LDA against the same mixture relaxed again predicts that BaCoGeO in P4/nmm (compare: mixture) has a LDA energy relative to the mixture of competing phases of 59 meV/atom.

hybrid DFT (HSE06) predicts that Ga$_{12}$O$_{19}$Sr in P6$_3$mc has a theoretical direct band gap of 4.02 eV, a bandgap calculated with spin–orbit coupling (SOC) of 4.02 eV, a ρ of 6.13 g/cm³ and an energy relative to the most stable decomposition products of 15 meV/atom.

DFT (r2SCAN) gives Mg$_3$Ni$_5$Pt in R$\bar{3}$m a ρ of 7.69 g/cm³, an energy relative to the most stable decomposition products of 17 meV/atom, a cohesive energy of 4.08 eV/atom and an electronic DOS g(E$_F$) of 0.49 per eV per atom.

DFT (r2SCAN) predicts that a (110)-oriented OsP$_4$Si$_2$ surface in P1 (remark: may be polar) has a surface energy of 1.5 J/m².